SrCaCr2O8 (I-4m2)
functional: SCAN+rVV10
remark: doubtful
hole effective mass (harmonic mean over directions): 4.709 m₀

TiSn3SSe7 (P3m1)
functional: HSE06+D3
calculated smallest direct gap: 0.968 eV